Simulation summary

Calculations on tetragonal NaLiSrSiO₄ [I4̄, #82] (under biaxial strain of -3% in the (001) plane) with AM05 yield a strain-induced change in total energy of 9.884 meV atom⁻¹ and an avg. in-plane stress (+ = tension) of -4.345 GPa.
Calculations on orthorhombic ordered BeTe₀.₇₅Se₀.₂₅ [Amm2, #38] (under biaxial strain of +1% in the (010) plane) with GFN1-xTB (tight binding) yield a strain-induced change in total energy of 2.119 meV atom⁻¹ and an avg. in-plane stress (+ = tension) of 1.560 GPa.
Calculations on tetragonal ordered Zn₀.₅Cd₀.₅O [P4/mmm, #123] (uniaxial [001] strain of +3.6%, laterally clamped) with HSE06 yield a strain-induced change in total energy of 9.323 meV atom⁻¹ and a uniaxial stress (tension positive) of 6.648 GPa.
Calculations on trigonal LiTlZrF₆ [P312, #149] (biaxially strained by +3% in the (0001) plane, cell otherwise fixed) with MACE-MPA-0 (machine-learned potential) yield a strain-induced change in total energy of 5.753 meV atom⁻¹ and an avg. in-plane stress (+ = tension) of 1.560 GPa.
Calculations on chalcopyrite silver indium sulfide [I4̄2d, #122] (under biaxial strain of -4.5% in the (001) plane) with PBEsol yield a strain-induced change in total energy of 15.41 meV atom⁻¹ and an avg. in-plane stress (+ = tension) of -2.308 GPa.
Calculations on tetragonal RuCoNiAl₃ [P4mm, #99] (under biaxial strain of +2% in the (001) plane) with PBEsol yield a strain-induced change in total energy of 10.01 meV atom⁻¹ and an avg. in-plane stress (+ = tension) of 6.463 GPa.
Calculations on Sn2PtS3Se3 [P3m1] (+2.4% uniaxial strain along [0001], other dimensions held) with LDA (remark: doubtful: it relaxed to a cell whose proportions differ from the given one's by over 8%) yield a strain-induced change in total energy of 1.535 meV atom⁻¹ and a uniaxial stress (tension positive) of 0.899 GPa.
Calculations on orthorhombic YBi₃O₄Se₂ [Amm2, #38] (under biaxial strain of +0.5% in the (001) plane) with PBEsol yield a strain-induced change in total energy of 0.585 meV atom⁻¹ and an avg. in-plane stress (+ = tension) of 1.040 GPa.
With r2SCAN, we obtain for MgZnO2 [P-6m2] (+1.6% uniaxial strain along [1-100]) a strain-induced change in total energy of 0.908 meV atom⁻¹ and a uniaxial stress (tension positive) of 1.673 GPa.
With SG4, we obtain for Ag2HgGeSe2Te2 [Fmm2] (+3% uniaxial strain along [100], other dimensions held) a strain-induced change in total energy of 4.677 meV atom⁻¹ and a uniaxial stress (tension positive) of 1.774 GPa.
With PBEsol, we obtain for monoclinic HfSn₂PtS₈ [C2/m, #12] (under biaxial strain of +3% in the (100) plane) a strain-induced change in total energy of 7.436 meV atom⁻¹ and an avg. in-plane stress (+ = tension) of 1.696 GPa.
With LDA, we obtain for tetragonal Al₃P₂As [I4̄m2, #119] (biaxially strained by +1% in the (110) plane, cell otherwise fixed) a strain-induced change in total energy of 2.395 meV atom⁻¹ and an avg. in-plane stress (+ = tension) of 1.831 GPa.
Calculations on BiSbIn2O6 [Pmn21] (+1% uniaxial strain along [001]) with PET-OMat-S (machine-learned potential) yield a strain-induced change in total energy of 0.589 meV atom⁻¹ and a uniaxial stress (tension positive) of 1.308 GPa.
With optPBE-vdW, we obtain for beta-beryllium oxide (under biaxial strain of +4.5% in the (110) plane) a strain-induced change in total energy of 39.31 meV atom⁻¹ and an avg. in-plane stress (+ = tension) of 18.23 GPa.
Calculations on tetragonal YScIn₂N₄ [I4̄m2, #119] (under biaxial strain of +3% in the (001) plane) with r2SCAN yield a strain-induced change in total energy of 17.48 meV atom⁻¹ and an avg. in-plane stress (+ = tension) of 6.979 GPa.
Calculations on cubic ordered RbCl₀.₂₅Br₀.₇₅ [Pm3̄m, #221] (+1.2% [110] uniaxial strain) with BEEF-vdW yield a strain-induced change in total energy of 0.223 meV atom⁻¹ and a uniaxial stress (tension positive) of 0.160 GPa.